Simulation summary

According to NEVPT2, ordered Mg0.5Zn0.5Se0.5S0.5 [P3m1] has an energy of Co²⁺'s ⁴T1(F) band of 0.775 eV and an energy of Co²⁺'s ⁴T1(P) band of 2.33 eV.

According to NEVPT2, CuZn2AlS4 [I-42m] has an energy of Co²⁺'s ⁴T1(F) band of 0.879 eV and an energy of Co²⁺'s ⁴T1(P) band of 2.38 eV.

According to NEVPT2, AgZnInTe3 [C2221] has an energy of Co²⁺'s ⁴T1(F) band of 0.685 eV and an energy of Co²⁺'s ⁴T1(P) band of 2.26 eV.

At the NEVPT2 level, ordered Cd0.6Zn0.4Te0.2Se0.8 [Imm2] shows an energy of Co²⁺'s ⁴T1(F) band of 0.685 eV and an energy of Co²⁺'s ⁴T1(P) band of 2.26 eV.

According to NEVPT2, ordered Cd0.75Zn0.25Te [I-42m] has an energy of Co²⁺'s ⁴T1(F) band of 0.646 eV and an energy of Co²⁺'s ⁴T1(P) band of 2.22 eV.

At the NEVPT2 level, defect chalcopyrite CdAl2Te4 shows an energy of Co²⁺'s ⁴T1(F) band of 0.7 eV and an energy of Co²⁺'s ⁴T1(P) band of 2.29 eV.

According to NEVPT2, ordered Mg0.2Zn0.8Te [P3m1] has an energy of Co²⁺'s ⁴T1(F) band of 0.683 eV and an energy of Co²⁺'s ⁴T1(P) band of 2.26 eV.

At the NEVPT2 level, ordered Mg0.5Cd0.5Te [P-4m2] shows an energy of Co²⁺'s ⁴T1(F) band of 0.613 eV and an energy of Co²⁺'s ⁴T1(P) band of 2.22 eV.

At the NEVPT2 level, Mg2CdSe3 [Cc] shows an energy of Co²⁺'s ⁴T1(F) band of 0.696 eV and an energy of Co²⁺'s ⁴T1(P) band of 2.27 eV.

At the NEVPT2 level, BeCdSi2As4 [I-4] shows an energy of Co²⁺'s ⁴T1(F) band of 1.027 eV and an energy of Co²⁺'s ⁴T1(P) band of 2.44 eV.

At the NEVPT2 level, CdI2 [I-42d] shows an energy of Co²⁺'s ⁴T1(F) band of 0.611 eV and an energy of Co²⁺'s ⁴T1(P) band of 2.23 eV.

According to NEVPT2, MgZnO2 [Pna21] has an energy of Co²⁺'s ⁴T1(F) band of 0.882 eV and an energy of Co²⁺'s ⁴T1(P) band of 2.45 eV.

At the NEVPT2 level, ordered Mg0.25Zn0.75Te [I-42m] shows an energy of Co²⁺'s ⁴T1(F) band of 0.732 eV and an energy of Co²⁺'s ⁴T1(P) band of 2.28 eV.

According to NEVPT2, HgCdTeS [I212121] has an energy of Co²⁺'s ⁴T1(F) band of 0.672 eV and an energy of Co²⁺'s ⁴T1(P) band of 2.25 eV.

According to NEVPT2, ordered Cd0.8Zn0.2Te [I-4] has an energy of Co²⁺'s ⁴T1(F) band of 0.618 eV and an energy of Co²⁺'s ⁴T1(P) band of 2.21 eV.

According to NEVPT2, HgZn2S3 [Imm2] has an energy of Co²⁺'s ⁴T1(F) band of 0.817 eV and an energy of Co²⁺'s ⁴T1(P) band of 2.34 eV.